| compound | space group | system | method | result |
|---|---|---|---|---|
| trigonal AlGa2Ni3 | P-3m1, trigonal | (10-10) facet, t_film = 10.5 Å | r2SCAN meta-GGA | mean distance to the nearest neighbour 2.416 Å; distance between the film's outermost nuclei 9.445 Å; shortest distance between two atoms 2.314 Å |
| Mn3Zn2Ga2 | C2/m | (100) surface, 13.4 Å film | GGA-PBEsol | mean distance to the nearest neighbour 2.524 Å; distance between the film's outermost nuclei 12.57 Å; shortest distance between two atoms 2.504 Å |
| cubic SnInSr2 | Fm-3m, cubic | (110) facet, t_film = 8.5 Å | r2SCAN meta-GGA | mean distance to the nearest neighbour 3.479 Å; distance between the film's outermost nuclei 5.944 Å; shortest distance between two atoms 3.428 Å |
| MnFe3Co2 | Cmmm | (010) surface, 11.9 Å film | r2SCAN meta-GGA | mean distance to the nearest neighbour 2.433 Å; distance between the film's outermost nuclei 10.13 Å; shortest distance between two atoms 2.403 Å |
| Sc6IrAs2 | P-62m | (10-10) surface, 19.0 Å film | r2SCAN meta-GGA | mean distance to the nearest neighbour 2.758 Å; distance between the film's outermost nuclei 17.42 Å; shortest distance between two atoms 2.603 Å |
| tetragonal Cd2BeSeTe2 | I-4m2, tetragonal | (100) facet, t_film = 10.6 Å | HSE06 hybrid DFT | mean distance to the nearest neighbour 2.532 Å; distance between the film's outermost nuclei 9.106 Å; shortest distance between two atoms 2.383 Å |
| Co9Nb2Ta | - | (0001)-oriented slab, thickness: approx. 12 Å, indexing: ordered cell, substitution: Ir for outermost Co | GGA-PBEsol | mean distance to the nearest neighbour 2.492 Å; height between the outermost atoms 10.47 Å; distance from a replaced site to the nearest atom of the rest of the film 2.546 Å |
| Sr2FeO3Br | P4/nmm | sheet, 1 layer | r2SCAN+D3(BJ) | mean distance to the nearest neighbour 2.271 Å; height between the outermost atoms 12.72 Å; lattice constant a 3.927 Å |